First-principles data

O-vacancy defect near the interface of an amorphous SiO2 film on amorphous InGaZnO4, layer: amorphous SiO2, distance from interface 2: 4.3 Å, bonded atoms: 2 Si
functional: HSE06
remark: one site in one model; shallow levels aren't counted; includes a wider rearrangement of the stack
stable charge across the gap of amorphous InGaZnO4: 2 e

the gas-phase dissociative ionization e⁻ + Cu(OH)2 → Cu(OH) + OH⁺ + 2 e⁻
functional: CCSD(T)//ωB97X-D3(BJ)
remark: not checked against measurements
thermochemical threshold energy at 0 K: 15.85 eV